OsBr6F2 (P21/c, No. 14), Os-189 Moessbauer spectrometry
functional: r2SCAN+rVV10
quadrupole coupling (Os): 5.10 mm/s
field gradient Vzz (Os): 7.16 ×10²¹ V/m²
field gradient's asymmetry (Os): 0.73

Os6Eu4O19 (I23, No. 197), Os-189 Moessbauer spectrometry
functional: r²SCAN
quadrupole coupling (Os): 13.98 mm/s
field gradient Vzz (Os): 19.6 ×10²¹ V/m²
field gradient's asymmetry (Os): 0.46

OsCoSrO6 (P312, No. 149), Os-189 Moessbauer spectrometry
functional: r²SCAN
quadrupole coupling (Os): -13.46 mm/s
field gradient Vzz (Os): -18.9 ×10²¹ V/m²
field gradient's asymmetry (Os): 0.06

K3OsO6H2 (P21/m, No. 11), Os-189 Moessbauer spectrometry
functional: r²SCAN
quadrupole coupling (Os): -8.77 mm/s
field gradient Vzz (Os): -12.3 ×10²¹ V/m²
field gradient's asymmetry (Os): 0.64